Calculated properties

compound	symmetry	case	functional	remark	result
VTiAs	P4/nmm	-	PBEsol+DMFT	-	largest lasting moment of a d shell in the paramagnet 0.141 μB; largest instantaneous moment of a d shell 1.819 μB; mass enhancement of the quasiparticles 1.225
Ga₄NP₂As	Cm	Se(P) (site 2 of 2), 1 in every 8 substituted	r²SCAN+rVV10	-	substitution energy 0.22 eV
AlCuCr (110) surface	P4/nmm	8.3 Å slab	HSE06 hybrid DFT	-	work function 4.95 eV
LaCu2Sb2S2O4	Fmmm	Zn substituting for Cu, 1 in 6	r2SCAN meta-GGA	-	density of states within about 0.4 eV of the Fermi level 0.285 states/eV per atom
GaRuSr	-	film, in (101) orientation,, ~8 Å thick, indexed on the ordered crystal's axes, outermost Ga replaced by Ge	HSE06 hybrid DFT	-	calculated band gap 0.00 eV
CN	Pnnm	As(C), 1 in every 16 substituted	optB88-vdW	-	calculated widest gap near the Fermi level 1.514 eV; calculated gap between filled and empty levels 0.452 eV
NiCa₂N₂	I4/mmm	Pd(Ni), 1 in every 6 substituted	GAM	-	largest spin moment on one atom 0.957 μB
ZnIr₃ (100) surface	I4/mmm	7.6 Å slab	r2SCAN meta-GGA	-	density of states within about 0.2 eV of the Fermi level 0.904 states/eV per atom
L12 CrPt3	Pm-3m	Ta substituting for Pt, 1 in 24	v2-sregTM	-	density of states within about 0.4 eV of the Fermi level 0.959 states/eV per atom; spin polarisation near the Fermi level 50.39 %; net spin moment of the cell 23.81 μB; largest spin moment on one atom 2.927 μB
In3N2P	Cc	Ge substituting for P, 1 in 6	GGA-PBEsol	-	calculated gap between filled and empty levels 0.000 eV
Ti₈C₂N (001) surface	C2/m	9.0 Å slab	r2SCAN meta-GGA	-	density of states within about 0.2 eV of the Fermi level 1.094 states/eV per atom
TiGeTe₄	Cmc2₁	Sb(Te) (site 4 of 4), 1 in every 24 substituted	HSE06+D3(BJ)	-	substitution energy 0.82 eV
Co₄Ru₂WTa	P4mm	-	GGA-PBEsol	-	volume 12.3 Å³/atom
Zn₂PdTa (110) surface	P4/mmm	10.1 Å slab	HSE06 hybrid DFT	-	calculated band gap 0.00 eV
TiHfS₂Se₂	C2/m	-	HSE06+D3	-	volume 22.5 Å³/atom
VZrHfSe₆	R3	-	MACE-MPA-0 (machine-learned potential)	doubtful: it includes the strain energy of another functional's geometry	energy of mixing from Zr2VSe6 and Hf2VSe6 in the R-3 structure 1.286 meV/atom
Cu₃Na₂FrP₂	R-3m	-	GGA-PBEsol	-	hole mass (harmonic mean over directions) 0.208 m_e
SnCu₄Sb	F-43m	neutral Sn(Sb), supercell size: 24 atoms	BEEF-vdW	-	density of states within about 0.4 eV of the Fermi level 0.323 states/eV per atom
SmSF (100) surface	P4/nmm	3.9 Å slab	HISS	doubtful	electron affinity 4.11 eV
TaSn3S8	P2/m	-	r²SCAN+D3(BJ)	-	density of states within about 0.4 eV of the Fermi level 0.168 states/eV per atom
Zr₅Ge₄	P6₃/mcm	Hf(Zr) (7-fold site), 1 in every 20 substituted	vdW-DF3-opt2	-	density of states within about 0.4 eV of the Fermi level 0.533 states/eV per atom
MoN	P6₃/mmc	Au(Mo) (site 2 of 2), 1 in every 16 substituted	PET-OMat-S (machine-learned potential)	-	substitution energy 5.25 eV
ordered InP₀.₄As₀.₆ (100) surface	C2	14.2 Å slab	GGA-PBEsol	-	electron affinity 4.03 eV
La2Ni3Si2	-	(001) film, about 12 Å thick (on the ordered crystal's own axes)	GGA-PBEsol	-	work function 3.79 eV
Fe2Sn13	P-1	(100) surface, 13.6 Å film	DFT-LDA	-	calculated band gap 0.00 eV
alpha-cristobalite GeO₂	-	P(O), 1 in every 16 substituted	vdW-DF-cx	doubtful: it includes the strain energy of another functional's geometry	substitution energy 4.37 eV
SnLu₄GeTe₂	I-4	-	MACE-MPA-0 (machine-learned potential)	-	highest zone-centre vibration of the computed cell 180.0 cm⁻¹
CuNi₃Co₂ (0001) surface	P-3m1	12.1 Å slab	MACE-MPA-0 (machine-learned potential)	-	surface energy 1.73 J/m2
In₆AgZnAu₄Y₄Ca₂	Imm2	-	HSE06 hybrid DFT	-	calculated band gap 0.00 eV
Sn₃TaSSe₇	Pm	2D sheet, 2 layers thick	rVV10	-	work function 5.47 eV
Au8Al	C2/m	(100) surface, 13.2 Å film	HSE06 hybrid DFT	doubtful: it includes the strain energy of another functional's geometry	surface energy 0.97 J/m2
Mg4Sc5Rh	P4/mmm	(101) surface, 9.6 Å film	GGA-PBEsol	-	surface energy 1.32 J/m2